First-principles data

* La2O3 [R-3c]: PBEsol lowest optical phonon at the zone centre (negative if imaginary) 113.2 cm⁻¹, mean lattice thermal conductivity at 300 K 5.410 W/(m K), lattice thermal conductivity across the c axis at 300 K 5.861 W/(m K), lattice thermal conductivity along the c axis at 300 K 4.507 W/(m K), mean lattice thermal conductivity at 300 K with a single isotope of each element 5.410 W/(m K)
* Ca2AuN [R3m]: PBEsol (remark: without LO-TO splitting) highest zone-center phonon 404 cm⁻¹
* InSnCrF6 [P3]: LDA electron effective mass 1.20 electron masses
* La2PtAuZn4 [Amm2]: PBEsol formation energy -0.60 eV per atom